DFT results

Formula & Space group & Case & Theory & Remark & Result & experiment \\
\hline
trigonal SnVS₂Se₂ & P3m1 & - & LDA & - & density of electronic states g(E) within roughly 0.2 eV on either side of the Fermi level 0.409 states/eV per atom; spin polarisation in the vicinity of the Fermi level 68.76 %; largest local magnetic moment (spin contribution) 1.063 μB & - \\
orthorhombic Ge₃Si₁₁ & Imm2 & [100] axis strained uniaxially by +1.5% & Tersoff (force field) & - & average volume per atom 20.7 Å^3/atom & - \\
3R-WS₂ & R3m & [0001] axis strained uniaxially by -1% & r2SCAN+D3(BJ) & - & electron effective mass 0.55 m_0 & - \\
TiHf₂Se₆ & - & two-dimensional structure & PBEsol & - & work function 5.28 eV & - \\
ZrN & P63/mmc & started as P63/mmc & PET-OMAD-S (machine-learned potential) & - & formation enthalpy -1.94 eV per atom & ZrN (rock-salt, Fm-3m): formation enthalpy -88 kcal/mol (298 K) \\
HfSnSi2O8 & I-4m2 & -0.5% biaxial strain in the (001) plane & LDA & - & average volume per atom 10.4 Å^3/atom & - \\
trigonal PbSi₂ & P3m1 & constrained to the SnSi₂ lattice & r²SCAN & - & density of electronic states g(E) within roughly 0.2 eV on either side of the Fermi level 0.068 states/eV per atom & - \\
HfTa2NbC4 & I4/mmm & +2.25% biaxial strain in the (110) plane & PBEsol & - & strain component in the direction normal to (110) -1.197 % & - \\
orthorhombic MoWNb & Fmm2 & biaxially strained by +3.6% in the (001) plane & optB88-vdW & - & density of electronic states g(E) within roughly 0.2 eV on either side of the Fermi level 0.525 states/eV per atom; average Fermi velocity 7.704 10⁵ m/s & - \\
tetragonal Ti₄CN & I4̄m2 & [100] axis strained uniaxially by +1% & LDA & - & average volume per atom 12.4 Å^3/atom & - \\
trigonal Al₆PAs₅ & P3m1 & - & PBE & - & formation enthalpy -0.50 eV per atom & - \\
monoclinic InSc₅N₆ & P2/m & +2.4% (001) biaxial strain, out-of-plane dimension fixed & PBEsol & - & hole effective mass (harmonic mean over directions) 0.426 m_0; energy relative to the unstrained structure 19.84 meV per atom; average in-plane normal stress (+ tensile, − compressive) 11.29 GPa & - \\
SnTiSSe₃ & - & two-dimensional structure, +3% uniaxial strain along the shortest lattice vector & PBEsol & - & work function 5.81 eV & - \\
orthorhombic RbCsSiBrI₅ & Imm2 & +2.4% (001) biaxial strain, out-of-plane dimension fixed & GLLB-SC & doubtful & hole effective mass (harmonic mean over directions) 1.093 m_0 & - \\
trigonal ZnMnO₂ & P3m1 & +3% (0001) biaxial strain, out-of-plane dimension fixed & PBEsol & - & net magnetization 1.24 Bohr magnetons per atom & - \\
orthorhombic NiNdGe₃ & Cmmm & - & PBE & - & unit-cell parameter a 4.154 Å; length of lattice vector b 21.91 Å; c 4.185 Å & - \\
hexagonal Pt₃LaB & P6/mmm & - & PBE & - & average volume per atom 17.9 Å^3/atom & - \\
tetragonal Fe₃Co₃Mg₂C₂ & P4̄m2 & - & PBEsol & - & average volume per atom 10.6 Å^3/atom & - \\
rhombohedral Sn₃ZrS₈ & R3̄m & - & PBEsol & - & electron effective mass 0.43 m_0 & - \\
orthorhombic NbTa₂ZrN₄ & Cmmm & - & r²SCAN & - & calculated density 11.37 g/cc; mean NN distance 2.216 Å; smallest first-neighbour distance of nitrogen 2.208 Å; distance from N to its farthest first-shell neighbor 2.235 Å & - \\
trigonal Zr₂HfS₃Se₃ & P3m1 & - & rev-vdW-DF2 & - & theoretical energy band gap 0.47 eV & - \\
rhombohedral AlTlSSe & R3m & biaxially strained by +0.75% in the (0001) plane & PBE & - & theoretical energy band gap 0.00 eV & - \\
cubic VBaO₃ & Pm3̄m & - & PBEsol & doubtful & largest local magnetic moment (spin contribution) 0.306 μB & - \\
GaTe & - & two-dimensional structure & LDA & - & electron affinity 4.05 eV & - \\
MoSi2-type Ni₂Ta & - & biaxially strained by +2.25% in the (100) plane & PBE & - & density of electronic states g(E) within roughly 0.2 eV on either side of the Fermi level 0.495 states/eV per atom; average Fermi velocity 3.782 10⁵ m/s; energy relative to the unstrained structure 8.475 meV per atom; average in-plane normal stress (+ tensile, − compressive) 4.436 GPa & - \\
K2PdCl4 & P4/mmm & - & PBEsol & - & formation enthalpy -1.42 eV per atom & formation enthalpy -1.621 eV/atom (298 K) \\
tetragonal SnInPd₂ & P4/mmm & - & PBE & doubtful & density of electronic states g(E) within roughly 0.2 eV on either side of the Fermi level 0.317 states/eV per atom & - \\
Li5VO4 & Pmn21 & - & PBE+U & - & net magnetization 0.00 Bohr magnetons per atom & - \\
VAsBr & P3m1 & -1% uniaxial strain along [1-100] & PBE+D3(BJ) & - & unit-cell parameter a 3.308 Å; c 6.068 Å; calculated density 5.910 g/cc; mean NN distance 2.497 Å; smallest first-neighbour distance of arsenic 2.479 Å; distance from As to its farthest first-shell neighbor 2.481 Å & - \\
trigonal V₂Pb₃Ge₄O₁₄ & P321 & - & PBE+U & - & formation enthalpy -2.00 eV per atom & - \\
trigonal SnZrS₃Se & P3m1 & - & PBE & - & theoretical minimum vertical band gap 1.278 eV & - \\
zincblende CdS & - & biaxially strained by -1.5% in the (110) plane & B3PW91 & - & theoretical minimum vertical band gap 2.319 eV & unstrained CdS (sphalerite, F-43m): band gap 2.4 eV \\